DFT results

Compound, Method, Remark, Ec − EF at the interface [eV], EF − Ev at the interface [eV]
P4/mbm Mo3B2(201) on I-42d CuAlTe2(110), r²SCAN+rVV10 with HSE06 band edges, this method failed a lab check: a barrier's change between two metals on one substrate, 1.20, 0.913
P-3m1 Sc2C(01-11) on P63mc AlN(10-10), r²SCAN+rVV10 with HSE06 band edges, this method failed a lab check: a barrier's change between two metals on one substrate, 2.33, 3.31
monolayer WSi2N4 on Co(0001), r²SCAN+rVV10 with HSE06 band edges, "this method failed a lab check: a barrier's change between two contacts, against spectra", 1.00, 1.69
"cubic C(111) with a WC(11-20) overlayer, lattice match 2", r²SCAN+rVV10 with HSE06 band edges, this method failed a lab check: a barrier's change between two metals on one substrate, 4.08, 1.22
InF3(0001) with a Pt(111) overlayer, r²SCAN+rVV10 with HSE06 band edges, this method failed a lab check: a barrier's change between two metals on one substrate, 1.71, 4.73
Fm-3m TaN(100) on I4/mmm K2UO4(001), r²SCAN+rVV10 with HSE06 band edges, this method failed a lab check: a barrier's change between two metals on one substrate, 0.666, 2.62
TaN/ZnS(110), r²SCAN with HSE06 band edges, this method failed a lab check: a barrier's change between two contacts on one III–V crystal; this method failed a lab check: a barrier's change between two nitrides or other such compounds on Si or Ge, 1.30, 2.06
ErAs/Cd2SeTe(110), r²SCAN with HSE06 band edges, this method failed a lab check: a barrier's change between two contacts on one III–V crystal; this method failed a lab check: a barrier's change between two nitrides or other such compounds on Si or Ge; 4f levels left out, -0.522, 1.62
I4/m Hf5Te4(110) on Fm-3m Na2O(110), r²SCAN+rVV10 with HSE06 band edges, this method failed a lab check: a barrier's change between two metals on one substrate, 0.265, 3.33
SrO(100) with a Pd(100) overlayer, r²SCAN+rVV10 with HSE06 band edges, this method failed a lab check: a barrier's change between two metals on one substrate, 2.45, 2.32
P-3m1 HfTe2(0001) on Fm-3m BaTe(100), r²SCAN+rVV10 with HSE06 band edges, this method failed a lab check: a barrier's change between two metals on one substrate, 1.90, 0.141
BiOF(001) with a TiSi(001) overlayer, r²SCAN+rVV10 with HSE06 band edges, this method failed a lab check: a barrier's change between two metals on one substrate, 0.262, 3.94